First-principles data

## Ta3Re2Ni2C3 (space group #139)
DFT-r2SCAN results
ρ_calc: 15.03 g/cm3
cohesion energy: 7.46 eV/atom
density of states at the Fermi energy: 0.39 per eV per atom

## LuCrO3 (space group #161)
r2SCAN+U results
net magnetization: 0.00 μ_B/atom

## Lu4Zn15 (space group #12)
DFT-r2SCAN results
volume: 16.9 A^3/atom

## CaC2 (space group I4/mmm)
DFT-r2SCAN results
r2SCAN electronic dielectric constant: 3.77

## Sr2CrOsO6 (space group I4/m), transition: Curie
r2SCAN linear response results
paramagnetic Curie temperature θp from linear-response theory: -877 K
linear-response magnon bandwidth W: 166 meV

## Sb (space group C2/c)
DFT-PBE results
formation energy per atom: 0.09 eV/atom
measured: Sb (amorphous, IV, explosive): formation enthalpy = 2.54 kcal/mol (298 K, relative to crystalline Sb III)

## Cr2MnSi6 (space group #69)
DFT-r2SCAN results
formation energy per atom: -0.22 eV/atom

## ScTiFe4 (space group P63mc)
DFT-r2SCAN results
ρ_calc: 6.23 g/cm3
ΔE vs. competing phases: 18 meV atom⁻¹
cohesion energy: 4.76 eV/atom
density of states at the Fermi energy: 0.42 per eV per atom

## Ni4BeAs (space group #174)
DFT-r2SCAN results
ρ_calc: 8.24 g/cm3
ΔE vs. competing phases: 57 meV atom⁻¹
cohesion energy: 4.44 eV/atom
density of states at the Fermi energy: 0.56 per eV per atom

## ScZnSi (space group Pnma)
DFT-r2SCAN results
net magnetization: 0.00 μ_B/atom

## Co3MnO6 (space group #146)
r2SCAN+U results
formation energy per atom: -1.38 eV/atom

## Gd3Ni3Bi4 (space group #220)
DFT-PBE results
volume: 23.4 A^3/atom

## NiIr4 (space group #139)
DFT-r2SCAN results
formation energy per atom: 0.02 eV/atom

## NdPaRu3Si3 (space group #129), no spin
DFT-r2SCAN results
ρ_calc: 8.87 g/cm3
density of states at the Fermi energy: 0.549 per eV per atom

## TcCl4 (space group #64)
r2SCAN+rVV10 results
maximum on-site magnetic moment: 1.81 μ_B
μ_0M_s: 0.00 T
energy change from FM to the most stable non-FM ordering: -58 meV per magnetic atom

## Mg2In3Br11 (space group R-3m)
DFT-r2SCAN results
formation energy per atom: -1.09 eV/atom